{"compound": "rhombohedral Nb6Zn7", "space_group": "R-3m, #166", "system": "Zr_Nb (15-fold site), 1 in 24", "method": "HSE06 hybrid DFT", "electronic density of states near the Fermi level (within about 0.4 eV) [states/eV per atom]": 0.450}
{"compound": "trigonal Mg3Y3IrZn2", "space_group": "P31m, #157", "system": "C_i⁰, 27-atom cell", "method": "HSE06 hybrid DFT", "electronic density of states near the Fermi level (within about 0.4 eV) [states/eV per atom]": 0.650}
{"compound": "fcc Pd", "system": "Re_Pd, 6.25% Re", "method": "r2SCAN meta-GGA", "electronic density of states near the Fermi level (within about 0.4 eV) [states/eV per atom]": 1.223}
{"compound": "Mg2Rh", "space_group": "I4/mcm", "system": "Ag substituting for Mg, 1 in 16", "method": "r2SCAN+SOC", "electronic density of states near the Fermi level (within about 0.4 eV) [states/eV per atom]": 0.422}
{"compound": "monoclinic Y4SiPTe2", "space_group": "P2/m, #10", "system": "In_Si, 1 in 4", "method": "HSE06 hybrid DFT", "electronic density of states near the Fermi level (within about 0.4 eV) [states/eV per atom]": 0.241}
{"compound": "orthorhombic Ru3PdAl4", "space_group": "Pmmm, #47", "method": "r2SCAN+D3(BJ)", "electronic density of states near the Fermi level (within about 0.4 eV) [states/eV per atom]": 0.459}
{"compound": "triclinic LaAu9Zn3", "space_group": "P-1, #2", "system": "Au_i⁰, 26-atom cell", "method": "DFT (PBEsol)", "electronic density of states near the Fermi level (within about 0.4 eV) [states/eV per atom]": 0.339}
{"compound": "orthorhombic RuCoRh", "space_group": "Pmm2, #25", "method": "r2SCAN meta-GGA", "electronic density of states near the Fermi level (within about 0.4 eV) [states/eV per atom]": 1.131, "DOS spin polarization near EF [%]": -14.35, "largest local spin magnetic moment μ_spin [μ_B]": 1.963}
{"compound": "trigonal Mg3TiZn8", "space_group": "P3m1, #156", "system": "Sn_Mg (next to 4 Mg and 12 Zn), 1 in 9", "method": "r2SCAN+SOC", "electronic density of states near the Fermi level (within about 0.4 eV) [states/eV per atom]": 0.471}
{"compound": "rhombohedral Ag5Al3", "space_group": "R3m, #160", "system": "Ga_Al (site 1 of 3), 1 in 12", "method": "OFR2", "electronic density of states near the Fermi level (within about 0.4 eV) [states/eV per atom]": 0.279}
{"compound": "triclinic CaAu10Ag2", "space_group": "P-1, #2", "system": "Ag_i⁰, 26-atom cell", "method": "DFT (PBEsol)", "electronic density of states near the Fermi level (within about 0.4 eV) [states/eV per atom]": 0.284}
{"compound": "Hf6VSb2", "space_group": "P31m", "system": "neutral V-on-Sb antisite, 27-atom cell", "method": "optB88-vdW", "electronic density of states near the Fermi level (within about 0.4 eV) [states/eV per atom]": 0.892}
{"compound": "trigonal ZrRh3Zn2", "space_group": "P-3m1, #164", "system": "V_Zn⁰ (site 1 of 3), 36-atom cell", "method": "DFT-LDA", "electronic density of states near the Fermi level (within about 0.4 eV) [states/eV per atom]": 0.423}
{"compound": "tetragonal Y2PtAl", "space_group": "P4/mmm, #123", "system": "Pt_Al⁰, 32-atom cell", "method": "BLYP", "electronic density of states near the Fermi level (within about 0.4 eV) [states/eV per atom]": 0.551}
{"compound": "monoclinic MgLaNi2As2", "space_group": "C2/m, #12", "system": "In_Mg, 1 in 4", "method": "optPBE-vdW", "electronic density of states near the Fermi level (within about 0.4 eV) [states/eV per atom]": 0.470}
{"compound": "hexagonal Ta2W3C5", "space_group": "P-6m2, #187", "system": "V_C⁰ (next to 6 Ta), 40-atom cell", "method": "HSE06 hybrid DFT", "electronic density of states near the Fermi level (within about 0.4 eV) [states/eV per atom]": 0.275}
{"compound": "monoclinic Ca2FeN2", "space_group": "C2/m, #12", "system": "S_N (next to 2 Fe), 1 in 12", "method": "optB88-vdW", "remark": "not the ground state; doubtful: the result may owe much to the strain of another method's geometry", "electronic density of states near the Fermi level (within about 0.4 eV) [states/eV per atom]": 0.431, "DOS spin polarization near EF [%]": -12.81, "largest local spin magnetic moment μ_spin [μ_B]": 1.762}
{"compound": "cubic Zr6PtPd", "space_group": "Pm-3, #200", "system": "Zr_Pt⁰, 32-atom cell", "method": "HSE06 hybrid DFT", "electronic density of states near the Fermi level (within about 0.4 eV) [states/eV per atom]": 0.919}
{"compound": "orthorhombic TaCo6Al5", "space_group": "Cmmm, #65", "method": "HSE06 hybrid DFT", "electronic density of states near the Fermi level (within about 0.4 eV) [states/eV per atom]": 0.311, "DOS spin polarization near EF [%]": 5.63, "largest local spin magnetic moment μ_spin [μ_B]": 0.970}
{"compound": "monoclinic ScHf2Co4Si4", "space_group": "C2/m, #12", "system": "V_Hf⁰, 33-atom cell", "method": "DFT (PBEsol)", "remark": "doubtful: it relaxed to a cell whose proportions differ from the given one's by over 8%", "electronic density of states near the Fermi level (within about 0.4 eV) [states/eV per atom]": 0.700}
{"compound": "cubic V2MoCr", "space_group": "Fm-3m, #225", "system": "Hf_Mo, 1 in 8", "method": "WC", "electronic density of states near the Fermi level (within about 0.4 eV) [states/eV per atom]": 1.082}
{"compound": "Au6Zn8Sn", "space_group": "R-3", "method": "vdW-DF", "electronic density of states near the Fermi level (within about 0.4 eV) [states/eV per atom]": 0.246}
{"compound": "tetragonal ZrAgZn2", "space_group": "P4/mmm, #123", "system": "Al_Zn, 1 in 16", "method": "r2SCAN meta-GGA", "electronic density of states near the Fermi level (within about 0.4 eV) [states/eV per atom]": 0.509}
{"compound": "Nb5Pt4Cu", "space_group": "P4/mmm", "system": "neutral Cu vacancy, 40-atom cell", "method": "DFT (PBEsol)", "remark": "doubtful", "electronic density of states near the Fermi level (within about 0.4 eV) [states/eV per atom]": 0.784}
{"compound": "orthorhombic RuNi3Al4", "space_group": "Cmmm, #65", "method": "r2SCAN+SOC", "electronic density of states near the Fermi level (within about 0.4 eV) [states/eV per atom]": 0.449}
{"compound": "Ag12In3Au", "space_group": "Fmm2", "method": "DFT (PBEsol)", "electronic density of states near the Fermi level (within about 0.4 eV) [states/eV per atom]": 0.285, "E_mix (ref. Ag3In and Ag3Au, both Pmmn) [meV/atom]": -2.358}
{"compound": "hexagonal Co7B3", "space_group": "P63mc, #186", "method": "BEEF-vdW", "electronic density of states near the Fermi level (within about 0.4 eV) [states/eV per atom]": 0.997, "DOS spin polarization near EF [%]": -57.40, "largest local spin magnetic moment μ_spin [μ_B]": 1.227}
{"compound": "monoclinic Pt4BiSb3Se4", "space_group": "Cm, #8", "method": "r2SCAN meta-GGA", "remark": "doubtful: the average over energy may be far from the value at the Fermi level itself, and can even change the other way", "electronic density of states near the Fermi level (within about 0.4 eV) [states/eV per atom]": 0.410}
{"compound": "tetragonal ordered Ta0.5Nb0.5W2Mo", "space_group": "P-4m2, #115", "method": "DFT (PBEsol)", "electronic density of states near the Fermi level (within about 0.4 eV) [states/eV per atom]": 0.439}
{"compound": "Zr2Mo3Si4", "space_group": "P21/c", "system": "neutral Si vacancy (next to 5 Mo, 1 Si and 3 Zr), 36-atom cell", "method": "HSE06 hybrid DFT", "electronic density of states near the Fermi level (within about 0.4 eV) [states/eV per atom]": 0.435}
{"compound": "tetragonal Ca2Ni4ZnP3", "space_group": "P-4m2, #115", "system": "C_i⁰, 30-atom cell", "method": "DFT-LDA", "electronic density of states near the Fermi level (within about 0.4 eV) [states/eV per atom]": 0.463}
{"compound": "tetragonal PdNiGe", "space_group": "P4/nmm, #129", "method": "HSE06 hybrid DFT", "electronic density of states near the Fermi level (within about 0.4 eV) [states/eV per atom]": 0.131}